Computed values

crystal	case	functional	remark	result
nitrogen substituting for oxygen together with added hydrogen near the amorphous HfO2/amorphous In2O3 interface	2.3 Å into the amorphous In2O3 from interface 1	DFT (r2SCAN)	one site in one model; includes a wider rearrangement of the stack; not checked against measurements	binding energy (positive if bound) relative to a free H atom (charge +2 before and after) 3.58 eV
an O vacancy with added H near the interface of Al2O3 on In0.5Ga0.5As(110)	0.3 Å into the amorphous Al2O3 from interface 1, the upper (110) face of In0.5Ga0.5As against Al2O3	HISS	one site in one model; includes a wider rearrangement of the stack; the carrier is trapped on other atoms nearby; the passivant doesn't stay bonded at the defect; its depth differs with its charge; not checked against measurements	binding energy (positive if bound) relative to a free H atom (charge +1 before and after) 3.08 eV; binding energy (positive if bound) relative to a free H atom (Fermi level at the VBM of In0.5Ga0.5As) 3.08 eV
Si on N's site with added H near the interface of Si3N4 on the polar faces of GaN	3.9 Å into the GaN from interface 1, the Ga face, (0001), of GaN against Si3N4	HISS	one site in one model; includes a wider rearrangement of the stack; its depth differs with its charge; not checked against measurements	binding energy (positive if bound) relative to a free H atom (Fermi level at the CBM of GaN) 0.40 eV